compound  space group  theory  reflectance (λ = 450 nm) [%]  reflectance (λ = 550 nm) [%]  reflectance (λ = 633 nm) [%]  reflectance (λ = 650 nm) [%]
Ti4CuZn3  P4/mmm  DFT (r2SCAN)  52  48  50  50